{"compound": "Hg8Cd3VTe12", "space_group": "P1", "method": "r²SCAN+rVV10", "average volume per atom [Å3/atom]": 34}